HSE06 (partly with r²SCAN force constants) + T-matrix and Boltzmann transport predicts that a Mo atom occupying a C lattice site in 4H-SiC [P6₃mc] (4H, 1×10²⁰ cm⁻³ of neutral Mo_C(h), relaxed off-center, Mo_i–V_C-like, RTA at 300 K) (remark: the same calculation in r2SCAN missed its lab check; from a small supercell, whose images affect the defect strongly) has a frequency at which the cumulative κL reaches 50% of its total of 2.1 THz and a phonon mean free path (MFP) at which cumulative κ reaches 50% of the total of 2000 nm.